Computed values

We ran PBE on the (11-20) Zn2SeTe surface [P3m1, trigonal] (film thickness 4.2 Å) and found that its electron affinity is 3.14 eV. When Co2Cu [P-3m1, trigonal] is calculated with PBEsol, the lowest zone-center optical phonon frequency (negative if imaginary) is 105.3 cm-1. We ran optB86b-vdW on W2Se3Te [P2_1/m, monoclinic] (remark: doubtful: it includes the strain energy of another functional's geometry) and found that its ΔH_f is -0.40 eV per atom. We ran PBE+D3(BJ) on phosphorus incorporated on the sulfur sublattice (P_S) in TaMoS2Se2 [P-6m2, hexagonal] (substitution level 1/8) and found that its ΔE_sub is 1.50 eV. We ran PBE+D3(BJ) on the (100) AgCuIn2S4 surface [I-4, tetragonal] (film thickness 5.6 Å) (remark: doubtful: it includes the strain energy of another functional's geometry) and found that its surface formation energy is 1.00 J m-2. We ran r2SCAN on HfScB4 [Immm] and found that its N(E) within ~0.4 eV of E_F is 0.179 states/eV per atom. When the (111) bcc In surface (film thickness 14.3 Å) is calculated with PBE+D3(BJ), the work function φ is 3.96 eV. Measurements on In (tetragonal, In type, I4/mmm) find a work function of 4.08 eV. We ran LDA on the (11-20) surface of SrInAl2Sb [P3m1] (9.0 Å film) (remark: doubtful) and found that its N(E) within ~0.2 eV of E_F is 0.320 states/eV per atom. When the (11-20) Zn2SSe surface [R3m, rhombohedral] (film thickness 7.8 Å) is calculated with PBE+D3(BJ) (remark: doubtful: it includes the strain energy of another functional's geometry), the surface formation energy is 0.58 J m-2. We ran PBEsol on a neutral Pt vacancy (site 3 of 3) in Pt3NiSi4 [Pm] (32-atom cell) and found that its average outward displacement of the defect's nearest neighbors is -0.096 Å and its maximum host-atom displacement is 0.245 Å. We ran MACE-MPA-0 (machine-learned potential) on TaVN2 [Imm2, orthorhombic] and found that its G_H is 122.8 GPa, its VRH Young's modulus is 326.0 GPa, its Poisson's ratio (Hill) is 0.328, its polycrystalline P-wave velocity is 6.652 km s⁻¹, its S-wave velocity of the polycrystalline material is 3.368 km s⁻¹ and its θ_D from the mean sound velocity is 522.3 K. We ran PBEsol on antimony incorporated on the molybdenum sublattice (Sb_Mo) in TaMoS2Te2 [P-6m2, hexagonal] (substitution level 1/4) (remark: doubtful: it includes the strain energy of another functional's geometry) and found that its ΔE_sub is 3.43 eV. We ran r2SCAN on the (10-10) surface of alpha-Ta2C [P-3m1] (8.0 Å film) and found that its average distance from each atom to its closest neighbor is 2.145 Å, its slab thickness d between the centres of the outermost atoms is 6.752 Å and its separation of the closest pair of atoms is 2.097 Å. We ran PBE on MoW2O9 [Cmmm, orthorhombic] and found that its θ_D from the mean sound velocity is 594.2 K. We ran PET-MAD-S 1.6 (machine-learned potential) on lithium incorporated on the sodium sublattice (Li_Na) in nitratine (NaNO3) (substitution level 1/8) and found that its ΔE_sub is 0.02 eV. We ran PBEsol on MgZnO2 [I4_1/amd, tetragonal] and found that its lattice parameter along the a axis is 4.236 Å, its c lattice constant is 8.514 Å, its density is 5.291 g cm⁻³, its average distance from each atom to its closest neighbor is 2.101 Å and its separation of the closest pair of atoms is 2.095 Å. We ran LDA on Sc2AlGaO6 [R3, rhombohedral] and found that its cell volume per atom is 9.9 Å³/atom. When TiBiRu2O6 [R3, rhombohedral] is calculated with r2SCAN (remark: doubtful), the N(E) within ~0.4 eV of E_F is 0.364 states/eV per atom and the spin polarisation of the electronic states near the Fermi level is -68.77 %. When the (10-10) wurtzite ZnO surface [P6_3mc, hexagonal] (film thickness 11.4 Å) is calculated with HSE06, the calculated min. direct gap is 2.446 eV. In experiments on bulk ZnO (wurtzite, P63mc), the band gap is 3.2 eV. When the (010) Ga2AlN3 surface [Imm2, orthorhombic] (film thickness 14.3 Å) is calculated with MACE-MPA-0 (machine-learned potential), the surface formation energy is 1.59 J m-2. When the (11-20) Li2SnN2 surface [P-3m1, trigonal] (film thickness 4.9 Å) is calculated with HSE06, the calculated energy gap is 1.49 eV. When the (11-20) ScAgS2 surface [R3m, rhombohedral] (film thickness 3.7 Å) is calculated with PBEsol, the average distance from each atom to its closest neighbor is 2.426 Å, the slab thickness d between the centres of the outermost atoms is 2.306 Å and the separation of the closest pair of atoms is 2.407 Å. When Bi5SbTe9 [Cm, monoclinic] is calculated with LDA, the ΔH_f is -0.19 eV per atom. When the (010) Bi2Sb2Se3Te3 surface [Cm, monoclinic] (film thickness 4.2 Å) is calculated with PBE, the calculated energy gap is 1.68 eV.